Simulation summary

Q: What does DFT-r2SCAN give for a neutral C vacancy in CaC2 (I4/mmm) (C-rich)?
A: The formation energy E<sub>f</sub> is 2.9 eV.

Q: What does DFT-r2SCAN give for a neutral Pt vacancy in β-diplatinum silicide (Wyck. 3f, frac. coords [0.38, 0, 0], Pt-rich regime) (remark: Another defect let the crystal relax to a form that is 15 meV per atom lower, so the crystal is unstable at 0 K, and these numbers are for the undistorted form)?
A: The formation energy E<sub>f</sub> is 0.5 eV.

Q: What does DFT-r2SCAN give for a neutral Sr vacancy in SrZn<sub>11</sub> (I4<sub>1</sub>/amd) (Sr-rich growth conditions)?
A: The formation energy E<sub>f</sub> is 3.1 eV.

Task: estimate the DFT-r2SCAN result for a neutral Si vacancy in bismuth metasilicate (Bi<sub>2</sub>SiO<sub>5</sub>) (Cmc2<sub>1</sub>) (Si-rich growth conditions).
Answer: formation energy E<sub>f</sub> 10.8 eV